Computed values

Compound & Symmetry & Method & Result \\
\hline
NdThAs2S2 & P4mm & GGA-PBE & density 7.22 g/cm³; energy above competing phases -28 meV/atom; states at Fermi level 0.26 per eV per atom \\
FeZnGe & P4/nmm, #129 & r²SCAN+rVV10 & density 7.51 g/cm³; cohesive energy 3.57 eV/atom; states at Fermi level 0.322 per eV per atom \\
NiF$_{3}$ (nickel(III) fluoride) & C2/c, #15 & r²SCAN+U & density 4.50 g/cm³; energy above competing phases 18 meV/atom; states at Fermi level 0.03 per eV per atom \\
Gd$_{4}$Ni$_{3}$Ru$_{3}$Ga$_{2}$ & C2/m, #12 & r²SCAN & density 10.14 g/cm³; energy above competing phases 14 meV/atom; cohesive energy 4.99 eV/atom; states at Fermi level 0.56 per eV per atom \\